DFT results

| crystal | symmetry | theory | remark | net magnetic moment μ [μ_B/atom] |
|---|---|---|---|---|
| TlInS2 | Fd-3m, No. 227 | r2SCAN+rVV10 | - | 0.00 |
| Na3BO3 | P-62m, No. 189 | r²SCAN | - | 0.00 |
| MgGe(PO4)2 | C2/m | r²SCAN | - | 0.00 |
| CaMgIn4 | P4/mmm, No. 123 | r²SCAN | - | 0.00 |
| TiGa2 | Cmcm | r²SCAN | - | 0.00 |
| Ac4BiSb3O4 | Pm, No. 6 | r2SCAN+rVV10 | - | 0.00 |
| YCuOS | P4/nmm, No. 129 | r2SCAN+rVV10 | - | 0.00 |
| SrHfS3 | Pnma, No. 62 | r2SCAN+rVV10 | - | 0.00 |
| ScCl3 | Pm-3m, No. 221 | r²SCAN | - | 0.00 |
| zircon-type LuPO4 | - | r²SCAN | - | 0.00 |
| CaSn3F8 | Ia-3 | r2SCAN+rVV10 | - | 0.00 |
| RaPbO3 | Pm-3m, No. 221 | r2SCAN+rVV10 | - | 0.00 |
| Ni2BeZn | P4/mmm, No. 123 | r²SCAN | - | 0.00 |
| NaSr3BiO6 | R-3c, No. 167 | r²SCAN | - | 0.00 |
| Sc3ZnC4 | Immm, No. 71 | PBE | - | 0.00 |
| Rb3InAs2 | Ibam, No. 72 | r2SCAN+rVV10 | - | 0.00 |
| Li4ZnO3 | I-4m2 | r2SCAN+D4 | - | 0.00 |
| Sc2AsSe | R-3m | r²SCAN | - | 0.00 |
| GaPO4 | P21/c | r²SCAN | - | 0.00 |
| RbB5C | P4/nmm | r²SCAN | - | 0.00 |
| Hf2ZrS6 | C2/m, No. 12 | r²SCAN | - | 0.00 |
| chalcopyrite CdGeP2 | I-42d | r²SCAN | - | 0.00 |
| SmScO3 | Pnma, No. 62 | r²SCAN | 4f moments left out | 0.00 |
| PtAg4AlO2 | P-3m1, No. 164 | r²SCAN | - | 0.00 |
| Rb2Nb3Sn5I | P-6m2, No. 187 | r²SCAN | - | 0.06 |
| RbBaIrH6 | R-3m, No. 166 | r²SCAN | - | 0.00 |
| YThRh6H2 | Fm-3m, No. 225 | r²SCAN | - | 0.00 |
| BaMgGeS4 | I-4 | r²SCAN | - | 0.00 |
| BaTlH | Cmcm, No. 63 | r²SCAN | - | 0.00 |
| Cs2Cu2SnS4 | Fddd | r²SCAN | - | 0.00 |
| Ta5AlC4 | R-3m, No. 166 | r²SCAN | - | 0.00 |
| ordered K0.5Na0.5IO3 | R3, No. 146 | r2SCANh | - | 0.00 |